Formula	Symmetry	Functional	Result
orthorhombic Zr3Rh5 (1 1 1)	Cmcm	r2SCAN	work function 4.39 eV
β-HfB2O5	-	r²SCAN0	calculated least direct gap 7.58 eV; density 6.96 g/cm³; energy above competing phases -35 meV/atom